compound & symmetry & method & vibrational free energy (50 K) [meV/atom] & vibrational free energy (100 K) [meV/atom] & vibrational free energy (200 K) [meV/atom] & vibrational free energy (298 K) [meV/atom] & vibrational free energy (600 K) [meV/atom] & vibrational free energy (1000 K) [meV/atom] \\
\hline
C$_{2}$H$_{7}$NS & Cc & r2SCAN+rVV10 & 240 & 239 & 233 & 224 & 179 & 87 \\
CuIn$_{3}$P$_{2}$S$_{2}$ & P$\bar{4}$m2 & DFT (r2SCAN) & 35 & 31 & 12 & -17 & -149 & -382 \\
Na$_{3}$BiO$_{4}$ & P2/c & DFT (r2SCAN) & 53 & 51 & 40 & 21 & -77 & -265 \\
BaSrCu$_{2}$S$_{2}$F$_{2}$ & P4mm & DFT (r2SCAN) & 31 & 26 & 6 & -25 & -163 & -406 \\
Au3ScO6 & P-1 & DFT (r2SCAN) & 66 & 64 & 52 & 34 & -60 & -239 \\
C$_{12}$H$_{8}$CdN$_{10}$S$_{2}$ & Aea2 & r2SCAN+rVV10 & 176 & 174 & 166 & 154 & 96 & -22 \\
marcasite-type sodium hyperoxide & - & DFT (r2SCAN) & 55 & 52 & 38 & 13 & -100 & -305 \\
LiSmEu$_{2}$O$_{4}$ & Pnma & DFT (r2SCAN) & 50 & 47 & 34 & 12 & -95 & -294 \\
CdI2-type MgI2 & P-3m1 & r2SCAN+rVV10 & 20 & 13 & -15 & -55 & -221 & -501 \\
strontium aluminosilicate & P$\bar{3}$c1 & DFT (r2SCAN) & 91 & 90 & 83 & 70 & -2 & -148 \\
Ba$_{2}$SnBiAs & P2$_{1}$/m & r2SCAN+rVV10 & 14 & 5 & -30 & -77 & -264 & -572 \\
scheelite-type potassium tetraoxotechnetate(VII) & - & DFT (r2SCAN) & 66 & 62 & 47 & 23 & -84 & -281 \\
SrCaMgAsP & Cmc21 & r2SCAN+rVV10 & 33 & 30 & 13 & -16 & -144 & -374 \\
CuZnGaSe$_{3}$ & Cm & DFT (r2SCAN) & 28 & 23 & 2 & -31 & -174 & -423 \\
SiSe2 & P21/c & r2SCAN+rVV10 & 40 & 35 & 15 & -14 & -144 & -375 \\
BaTi$_{3}$(BO$_{3}$)$_{4}$ & C2 & r2SCAN+U & 96 & 95 & 88 & 76 & 6 & -137 \\
NZP-type sodium zirconium arsenate & - & DFT (r2SCAN) & 72 & 70 & 60 & 42 & -48 & -222 \\
cobalt tetraborate & Cmcm & r2SCAN+U & 122 & 122 & 119 & 112 & 66 & -43 \\
PrBi2O4I & P4/mmm & DFT (r2SCAN) & 43 & 39 & 22 & -5 & -127 & -346 \\
Rb$_{3}$OI & P6$_{3}$/mmc & r2SCAN+rVV10 & 16 & 6 & -29 & -75 & -261 & -568 \\
corundum-type In2O3 & R-3c & DFT (r2SCAN) & 60 & 59 & 49 & 31 & -60 & -237 \\
InGeAsS & P3m1 & r2SCAN+rVV10 & 32 & 27 & 7 & -24 & -162 & -404 \\
Cs$_{2}$NiO$_{2}$ & I4/mmm & r2SCAN+U+rVV10 & 36 & 29 & 3 & -33 & -186 & -445 \\
Y-211 & Pnma & DFT (r2SCAN) & 53 & 51 & 40 & 20 & -79 & -267 \\